DFT results

| Crystal | Space group | System | Theory | Remark | Result |
|---|---|---|---|---|---|
| monoclinic Ti12Fe3Co | C2/m, monoclinic | - | r2SCAN meta-GGA | - | formation energy -0.09 eV per atom |
| braggite (PdPt3S4) | - | neutral S vacancy, 32-atom simulation cell | HSE06 hybrid DFT | - | computed widest gap near the Fermi level 0.702 eV; computed gap between filled and empty levels 0.702 eV |
| tetragonal Sr2SnO4 | P42/ncm, tetragonal | Au-on-Sn substitution, 1 out of 4 | BLYP | doubtful: the moment doesn't fit the electron count, so bands are partly filled on this k-mesh | net spin moment of the cell 0.778 μB; largest spin moment on one atom 0.292 μB |
| triclinic Pd2Co3NiSn8 | P1, triclinic | - | HSE06 hybrid DFT | - | formation energy -0.13 eV per atom |
| CaZnPtGe2 | I-4m2 | (100) surface, 6.2 Å film | PET-OMat-S (machine-learned potential) | - | surface energy 0.79 J/m² |
| monoclinic Rb2Te5 | C2/m, monoclinic | - | GW (G0W0@r2SCAN) | - | computed band gap 1.22 eV |
| Ta4WMo5 | P4/mmm | (110) surface, 6.8 Å film | r2SCAN meta-GGA | - | work function 4.70 eV |
| monoclinic SrCaO4 | C2/m, monoclinic | - | r2SCAN+D4 | doubtful: it relaxed to a cell whose proportions differ from the given one's by over 8% | electron effective mass 0.74 electron masses |
| MoCo3Si5 | I-4m2 | neutral Si-on-Co antisite (next to 8 Si), 36-atom cell | HSE06 hybrid DFT | - | density of states within about 0.4 eV of the Fermi level 0.240 states/eV per atom |
| D022 TaPd3 | - | Ca-on-Pd substitution (site 2 of 2), 1 out of 27 | DFT (PBEsol) | - | density of states within about 0.4 eV of the Fermi level 0.459 states/eV per atom |
| rhombohedral La3InO | R-3m, rhombohedral | Ge-on-In substitution, 1 out of 7 | r2SCAN+SOC | - | density of states within about 0.4 eV of the Fermi level 0.712 states/eV per atom |
| orthorhombic CaLaAgTe3 | Cmcm, orthorhombic | - | LAK | doubtful: it includes the strain energy of another functional's geometry | formation energy -1.29 eV per atom |
| tetragonal CaPtZnAl2 | I4mm, tetragonal | Mg-on-Zn substitution, 1 out of 9 | PET-OMAD-S (machine-learned potential) | - | substitution energy 0.72 eV |
| tetragonal InAl5 | P4/mmm, tetragonal | neutral In-on-Al antisite defect (site 3 of 3), In-rich limit, 54-atom supercell | r2SCAN+D3(BJ)-ATM | - | formation energy 0.51 eV |
| orthorhombic Ta2Ge | Pnma, orthorhombic | Al-on-Ge substitution, 1 out of 8 | SOGGA11 | doubtful: it includes the strain energy of another functional's geometry | substitution energy 0.50 eV |
| monoclinic CaGa4O7 | C2/c, monoclinic | C-on-O substitution (site 1 of 4), 1 out of 14 | PBEsol+SOC | - | net spin moment of the cell 2 μB; largest spin moment on one atom 0.772 μB; largest orbital moment on one atom, in size 0.002 μB |
| rhombohedral Rh3Zn | R-3m, rhombohedral | - | r2SCAN meta-GGA | - | density of states within about 0.4 eV of the Fermi level 1.080 states/eV per atom |
| BaAgSi | Immm | - | HISS | - | computed band gap 0.00 eV |
| hexagonal SrAuP | P-6m2, hexagonal | (11-20) surface plane, 4.3 Å thick film | vdW-DF2 | doubtful: it includes the strain energy of another functional's geometry | surface energy 0.82 J/m² |
| tetragonal CaCu2Zn2 | I4/mmm, tetragonal | neutral Cu self-interstitial, 25-atom simulation cell | HSE06 hybrid DFT | - | density of states within about 0.4 eV of the Fermi level 0.355 states/eV per atom |
| orthorhombic In2Al5AsSb6 | Imm2, orthorhombic | - | r2SCAN+D3(BJ) | - | computed widest gap near the Fermi level 1.034 eV; computed gap between filled and empty levels 1.034 eV |
| tetragonal FeRh2Sn | I4/mmm, tetragonal | neutral Fe-on-Sn antisite defect, 32-atom simulation cell | DFT (PBEsol) | - | density of states within about 0.4 eV of the Fermi level 0.779 states/eV per atom; spin polarisation near the Fermi level -49.67 %; net spin moment of the cell 34.23 μB; largest spin moment on one atom 3.135 μB |
| orthorhombic ScHf2NiCu2Al3 | Amm2, orthorhombic | neutral Cu vacancy, 36-atom simulation cell | DFT-LDA | - | density of states within about 0.4 eV of the Fermi level 0.636 states/eV per atom |
| Nb3W3PtAl | R3 | - | r2SCAN meta-GGA | - | formation energy -0.18 eV per atom |